DFT results

Compound & Space group & Theory & max. long-lived d moment (PM state) [Bohr magnetons] & Largest instantaneous d-shell magnetic moment [Bohr magnetons] & Quasiparticle mass enhancement 1/Z \\
\hline
Zr7Mo & P4/mmm & PBEsol+DMFT & 0.130 & 1.779 & 1.017 \\